| Crystal | Symmetry | Theory | Bulk modulus [GPa] |
|---|---|---|---|
| Mo3Nb4W2 | P-3m1, #164 | r2SCAN | 238 |
| Ir7Ni | Fm-3m, #225 | r2SCAN | 351 |
| GeTa3Te6 | Pnma, #62 | r²SCAN+rVV10 | 39 |
| Hg2Tl7 | C2/m, #12 | r²SCAN+rVV10 | 36 |